Calculated properties

Crystal & Symmetry & Method & Calculated band gap [eV] \\
\hline
LaGa & C2/m & r2SCAN+rVV10 & 0.0 \\